Computed values

According to MACE-MPA-0+D3(BJ) (machine-learned potential), YLuAl2O6 (space group I-42m) has a formation energy of -3.53 eV/atom.